First-principles data

beta-Si3N4 in P63/m, Ag on Si's site, in its lowest form at each charge; DFT-HSE06 (remark: not checked against measurements); ΔV_rel (q = -3, E_F = E_V): 16.7 Å³; ΔV_rel (q = -3, E_F = E_C): 10.0 Å³; strain derivative of the defect formation energy, dE_f/dε, for biaxial tension in the (001) plane, q = -3, E_F at the VBM: -371 meV/%; strain sensitivity of the defect formation energy under [100] uniaxial tensile stress, signed minimum over orientations (q = -3, Fermi level at VBM): -158 meV/%; maximum strain derivative of the defect formation energy over orientations, uniaxial tension along [100], charge state -3, Fermi level at the VBM: -9 meV/%